Calculated properties

HSE06 gives CoCdF5 [Immm, No. 71] a theoretical band gap of 3.46 eV.
TPSS predicts that VSrB4 [P6/mmm, No. 191] (on the lattice of SrTiB4) has a density of states within about 0.2 eV of the Fermi level of 0.403 states/eV per atom.
OFR2 predicts that Co3Al4 [I4/mmm] (+1.5% biaxial strain in the (001) plane) has a net moment of 0.40 μB/atom.
PBEsol gives MgCdSe2 [Amm2] (+1% biaxial strain in the (100) plane, other dimensions held) a median energy of the optical transitions of 5.248 eV, an energy relative to the unstrained cell of 0.590 meV/atom and a mean in-plane stress, positive in tension of 0.471 GPa.